## bare W(110), Mo(C6H6)2 adsorbed on a full inhibitor layer of butanethiol (bound by BuSH → C4H9* + S* + ½ H2; 2.7 per nm²), less one molecule per cell,, 1.48 nm² cell
transition-state theory on rev-vdW-DF2//r2SCAN+rVV10 results
remark: not checked against measurements; a structure isn't fully relaxed; the inhibitors move aside, over an unknown barrier; with estimated vibrations
activation energy of non-dissociative desorption at 250 °C (Arrhenius): 2.67 eV
lg(k_des/s⁻¹), molecular desorption, T = 150 °C: -14.2
lg(k_des/s⁻¹), molecular desorption, T = 250 °C: -8.1
lg(k_des/s⁻¹), molecular desorption, T = 350 °C: -4.0

## gas-phase reaction SiHMe(OEt)2 → SiH(OEt)2 + Me
PBE0-D3(BJ) results
bond-breaking enthalpy at 298 K: 383.9 kJ/mol
reaction entropy at 298 K and 1 bar: 171 J/(mol K)

## polar orthorhombic (Pca21) ZrO2 with Sc on 6.25% of the cation sites and compensating vacancies on 1.56% of the O sites, stress-free, one quasi-random Zr30Sc2O63 cell
r2SCAN+rVV10 results
one third of the trace of the static dielectric tensor at fixed strain: 24.9
κ along the long axis a (static, fixed strain): 21.1
b-axis static k value at fixed strain: 26.1
static dielectric constant along the polar c axis at fixed strain: 27.4

## amorphous-phase InGaZnO4, O atom (bonded to 2 In and 2 Ga; 2.56 Å from the defect) at an O vacancy (charge +2; the missing O was bonded to 1 In, 2 Ga and 1 Zn; nearest metals Ga at 2.2 Å, Ga at 2.2 Å, In at 2.3 Å, Zn at 2.7 Å and In at 3.3 Å)
r²SCAN results
remark: such values missed their lab check; a learned potential made the glass; the sign means little, as η is near 1
¹⁷O NMR quadrupolar coupling parameter C_Q: 1.43 MHz
η (EFG): 0.92

## amorphous In-Ga oxide (In:Ga = 2:1), O atom (bonded to 2 In and 1 Ga; 3.04 Å from the defect) at an O vacancy (charge 0; the missing O was bonded to 2 In and 1 Ga; nearest metals In at 1.7 Å, In at 1.7 Å, Ga at 2.6 Å, Ga at 3.1 Å and Ga at 3.3 Å)
r²SCAN results
remark: not checked against measurements; a learned potential made the glass; it may ionize in a larger cell; with the core hole its sign may differ
initial-state O 1s core-level binding energy shift relative to the O average in the defect-free film: -0.33 eV
O 1s binding energy shift in the initial-state approximation, relative to the same atom without the defect: 0.04 eV

## (0001)-oriented wurtzite AlN between short-circuited silicon-terminated NiSi2(001) electrodes, monodomain film of 8 cation layers, NiSi2 in the fluorite structure strained to match it, abrupt interfaces
PBEsol on r2SCAN+rVV10 geometries results
remark: the same calculation in HSE06 missed its lab check; an electrode reconstructed
electron barrier Φ_e at the interface with negative bound polarization charge: 1.18 eV
electron SBH at the interface on the head side of the polarization vector: 1.85 eV
hole Schottky barrier height with polarization pointing away from the interface: 3.07 eV
p-type Schottky barrier with polarisation pointing towards the interface: 2.40 eV

## gaseous Hf(NMe2)2(OH)2, name: bis(dimethylamido)dihydroxohafnium
ωB97M-V//ωB97X-D3(BJ) results
energy change on structural relaxation of the cation after vertical ionization: -0.61 eV

## Mo6SnS8 [R-3]
r²SCAN results
unit-cell parameter a referred to hexagonal axes: 9.265 Å
lattice parameter c (hexagonal setting): 11.416 Å

## the reaction CHNH2* → CNH2* + H* on Mo(321)
rev-vdW-DF2 results
C–H distance in the transition state, breaking bond: 1.38 Å
transition-state imaginary-mode wavenumber with immobile slab atoms, sign dropped: 464 cm^-1
q_Bader(ads) at the TS: -0.91 e
E_ZPE(TS) − E_ZPE(IS): -0.15 eV

## vacancy-compensated Pr-doped Pca2₁ ZrO2, Pr on 6.25% of cation sites and vacancies on 1.56% of O sites, unstressed, disorder represented by a single Zr30Pr2O63 quasirandom cell
r2SCAN+rVV10 results
ECN of Pr: 6.5
average bond distance of Pr to its bonded neighbors: 2.365 Å
ECN of Zr: 6.6
average bond distance of Zr to its bonded neighbors: 2.144 Å
ECN of O: 3.3
average bond distance of O to its bonded neighbors: 2.149 Å

## dissociation of GaH2Cl into GaHCl and H in the gas phase
B2GP-PLYP-D3(BJ)//ωB97X-D3(BJ) results
remark: not checked against measurements
dissociation energy at 0 K: 3.25 eV

## an O vacancy near the interface of SiO2 on 4H-SiC(11-20), 4.9 Å into the amorphous SiO2 from interface 1, at a site bonded to 2 Si
HSE results
remark: one site in one model
total spin magnetisation in charge state +2: 0.00 Bohr magnetons
nearest Si–Si spacing across the vacancy for q = +2: 5.77 Å